Formula  Space group  System  Theory  Softest optical mode frequency at q = 0 (negative if unstable) [1/cm]
AlGaNiRu  Pmmm  -  HSE06  156.1
Hf2BiNaO6  Imm2  +2% uniaxial strain along [001], other dimensions held  PBEsol  -26.57